Calculated properties

When V2Sn3Se10 in P-3m1, No. 164 (under an applied pressure of 4 GPa) is calculated with HSE06+D3(BJ), the calculated band gap is 0.0 eV.
When PbCd4S5 in I4/mmm, No. 139 (with the lattice vectors of PbCd4Se5) is calculated with DFT (r2SCAN), the mean nearest-neighbour distance is 2.766 Å and the average distance from the S site to its 6 nearest neighbors is 2.899 Å.
When WCu3 in Fm-3m, No. 225 ((001) biaxial strain, ε∥ = -3.6%, ε⊥ = 0) is calculated with EAM (force field), the strain energy per atom is 34.49 meV atom⁻¹ and the direction-averaged in-plane stress σip (positive for tension) is -12.22 GPa.
We ran DFT (r2SCAN) on BeHgPbSe4 in I-4, No. 82 and found that its calculated band gap is 0.4 eV.
When Sr2RhCdN in P4/mmm, No. 123 is calculated with WC (remark: without LO-TO splitting), the highest-frequency Γ mode without LO–TO splitting is 765 cm⁻¹.
When Mg3LaSc2 in P4/mmm, No. 123 is calculated with DFT (r2SCAN), the electronic DOS in a window of about ±0.2 eV centered on the Fermi energy is 1.005 states/eV per atom.
When Ca4MgSe5 in R-3m, No. 166 is calculated with DFT (r2SCAN), the calculated direct gap Eg,dir is 3.362 eV.
We ran DFT (r2SCAN) on BaIr2Ga5 in Immm, No. 71 (with the lattice vectors of BaNi2Ga5) and found that its electronic DOS in a window of about ±0.2 eV centered on the Fermi energy is 0.401 states/eV per atom, its shear modulus (VRH average) is 42.25 GPa, its Young's modulus (Voigt–Reuss–Hill average) is 111.7 GPa, its Poisson's ratio (Voigt–Reuss–Hill average) is 0.322, its vL (polycrystal) is 4.024 km s⁻¹ and its S-wave velocity of the polycrystalline material is 2.061 km s⁻¹.
When Mg2CoCuO6 in R3, No. 146 (with the lattice vectors of Mg2IrCuO6) is calculated with hybrid DFT (HSE06) (remark: doubtful), the magnetic moment per atom is 0.0 μB/atom.
We ran PBEsol+DMFT on PtCo5Al6 in Cmmm, No. 65 (with the lattice vectors of PtRu5Al6) and found that its largest paramagnetic-state d-shell local moment at long times is 0.434 μB, its largest instantaneous d-electron local moment is 1.415 μB and its QP mass enhancement is 1.813.
When Ni5PdAl2 in I4/mmm, No. 139 is calculated with EAM (force field) (remark: without LO-TO splitting), the highest-frequency Γ mode without LO–TO splitting is 334 cm⁻¹.
We ran DFT (r2SCAN) on In2GaAlN4 in Amm2, No. 38 (+1% axial strain along [100] at fixed cross-section) and found that its strong-absorption onset (α = 10 μm⁻¹) is 2.776 eV, its reflectivity R(λ = 589 nm) is 19.51 %, its index of refraction at 589 nm is 2.541, its extinction coefficient at 589 nm is 0.300, its index of refraction at 193 nm is 2.391 and its extinction coefficient at 193 nm is 1.220.
We ran PBEsol+SOC on TiZnAl in P63/mmc, No. 194 (remark: doubtful) and found that its electronic DOS in a window of about ±0.2 eV centered on the Fermi energy is 0.518 states/eV per atom.
We ran DFT (r2SCAN) on BeCd5S4Te2 in P3m1 and found that its volume is 26 Å³/atom.
When BaNbP2 in R-3m, No. 166 is calculated with hybrid DFT (HSE06), the formation energy from the elements is -0.9 eV atom⁻¹.
When Co4Ni3Ga in I4/mmm, No. 139 (with the lattice vectors of Pt4Ni3Ga) is calculated with DFT (r2SCAN), the magnetic moment per atom is 1.2 μB/atom.
We ran r2SCAN+rVV10 on TaSn2S6 in R-3, No. 148 and found that its formation energy from the elements is -0.8 eV atom⁻¹.
We ran DFT (PBEsol) on Sn3GeSe4 in R3m, No. 160 and found that its mass density is 5.986 g cm⁻³, its mean nearest-neighbour distance is 2.775 Å, its a-axis lattice constant is 8.336 Å, its cell parameter along the c axis is 10.30 Å and its average distance from the Se site to its 6 nearest neighbors is 2.961 Å.
We ran rSCAN on Ag2SnCl6 in R-3, No. 148 ((0001) biaxial strain, ε = -3%) and found that its calculated band gap is 2.2 eV.
We ran TPSS on CaIrO3-type aluminium oxide in Cmcm, No. 63 (remark: doubtful: it includes the strain energy of another functional's geometry) and found that its formation energy from the elements is -2.9 eV atom⁻¹. When Al2O3 (α, R-3c) is measured, the formation enthalpy is -1675.7 kJ/mol.
We ran DFT (r2SCAN) on LuYTl6 in P4/mmm, No. 123 and found that its mass density is 11.81 g cm⁻³, its mean nearest-neighbour distance is 3.320 Å, its a-axis lattice constant is 4.710 Å, its cell parameter along the c axis is 9.442 Å and its average distance from the Tl site to its 12 nearest neighbors is 3.333 Å.
We ran HSE06+D3(BJ) on C2H2N2S in Pnma, No. 62 (under an applied pressure of 8 GPa) and found that its lowest ω_opt(Γ) (< 0 if imaginary) is 34.76 cm⁻¹.
When CuNCO in P21/m, No. 11 ((001) biaxial strain, ε = +1.5%) is calculated with TPSSh, the calculated direct gap Eg,dir is 4.093 eV.
We ran DFT (r2SCAN) on CS2 (carbon disulphide) in Cmce, No. 64 (under an applied pressure of 3 GPa) (remark: doubtful) and found that its effective mass of electrons is 0.99 mₑ.